Simulation summary

[AM05] HfTa2Si2 in P4/mbm (remark: doubtful: it includes the strain energy of another functional's geometry): heat of formation = -0.74 eV/atom
[r2SCAN+SOC] SrCaN4 in C2 (remark: doubtful: it includes the strain energy of another functional's geometry): heat of formation = -0.61 eV/atom
[PBEsol] La5Ag3 in P4/mmm: heat of formation = -0.16 eV/atom
[PET-OMat-S (machine-learned potential)] LaTi2Zn9 in R-3m: heat of formation = -0.24 eV/atom
[r²SCAN] Ti12Ir2CuNi in Fm-3: heat of formation = -0.36 eV/atom
[PBEsol] RuNiCuAl2 in I4mm: heat of formation = -0.48 eV/atom
[LDA] Zr3Ti4As4 in Immm (remark: doubtful: it includes the strain energy of another functional's geometry): heat of formation = -0.98 eV/atom
[SevenNet-l3i5 (machine-learned potential)] MgNi2Pd2Ag4 in Immm: heat of formation = 0.00 eV/atom
[r²SCAN] Cs3RbBa4As2Sb2 in I4mm: heat of formation = -0.95 eV/atom
[PBEsol] MgHf3Pt2 in Pmc21: heat of formation = -0.76 eV/atom
[r²SCAN] CsRbLi2Mo2O8 in P3: heat of formation = -2.31 eV/atom
[PBEsol] Cd5SSe4 in I-4: heat of formation = -0.58 eV/atom